compound, case, method, remark, WF [eV]
TiTe2, sheet, DFT (PBEsol), doubtful, 4.85
GePbSnTe₄, "2D sheet, +0.8% biaxial strain in its plane", PW91, doubtful, 5.19
CuO₂Sn, "2D sheet, +0.75% biaxial strain in its plane", DFT (LDA), doubtful, 5.38
BrPPbZr, 2D sheet, hybrid DFT (HSE06), doubtful: this k-mesh is coarse for a metal, 4.28
VS₂ (vanadium disulfide), "2D sheet, on the lattice of VSe2", DFT (r2SCAN), -, 6.11
MoReS4, "sheet, +0.75% biaxial strain in its plane", DFT (LDA), -, 4.61
CSSiSr, 2D sheet, DFT (PBEsol), doubtful, 4.99
S₄TaW, "2D sheet, +3% biaxial strain in its plane", DFT (r2SCAN), -, 6.05
C (carbon), "2D sheet, +1.6% biaxial strain in its plane", SCAN, doubtful, 4.38
LuNbS₆, "2D sheet, +1.5% uniaxial strain in its plane, at right angles to a shortest lattice vector", DFT (r2SCAN), -, 6.11
Bi₂GeTe₄, 2D sheet, r²SCAN+SOC, doubtful, 5.22
ordered ZrSnTe₁.₅Se₂.₅, 2D sheet, DFT (r2SCAN), doubtful, 5.74